intermetallic PtAuAl (space group Cmmm), 1 + 1 superlattice by r²SCAN -> average distance from Pt to its 14 nearest neighbors 2.947 Å